First-principles data

reaction Ru(cymene)(chd)* → Ru(cyclo[C(CH(CH3)2)CHCHC(CH2)CHCH])(chd)* + H* on Ru(0001), chd: 1,3-cyclohexadiene, cymene: p-cymene; harmonic transition-state theory on optB88-vdW//rev-vdW-DF2 (remark: the same calculation in rev-vdW-DF2 missed its lab check on barriers); log10 k_fwd (s⁻¹) at 200 °C 9.7; log10 k_fwd (s⁻¹) at 300 °C 10.3; log10 k_fwd (s⁻¹) at 400 °C 10.7; log10 of the reverse rate coefficient in s⁻¹ per surface site at 300 °C, for unit coverages of the reacting species -13.3; log10 of the fraction of gas-phase collisions with the surface that lead to reaction at 300 °C 0.0
the reaction Mo((CH3)3CN)2(N(CH3)2)2* → Mo((CH3)3CN)2(CH3NCH2)(N(CH3)2)* + H* on Mo(111); harmonic transition-state theory on optB88-vdW//rev-vdW-DF2 (remark: the same calculation in rev-vdW-DF2 missed its lab check on barriers); log10 k_fwd (s⁻¹) at 200 °C 11.9; log10 k_fwd (s⁻¹) at 300 °C 12.0; log10 k_fwd (s⁻¹) at 400 °C 12.1; log10 of the reverse rate coefficient in s⁻¹ per surface site at 300 °C, for unit coverages of the reacting species 3.6; log10 of the fraction of gas-phase collisions with the surface that lead to reaction at 300 °C 0.0